DFT results

Task: estimate the r²SCAN result for KAlSe2 (space group I4/mcm).
Answer: elastic constant C33 96.72 GPa, elastic constant C44 17.07 GPa, Poisson's ratio (Hill average) 0.228, longitudinal speed of sound in a polycrystal 3.865 km/s, transverse speed of sound in a polycrystal 2.295 km/s and elastic Debye temperature 255.1 K

Task: estimate the HSE result for UH2O4 (space group Cmce) (+1% biaxial strain in the (100) plane).
Answer: calculated smallest direct gap 3.970 eV and hole mass (harmonic mean over directions) 1.344 m_e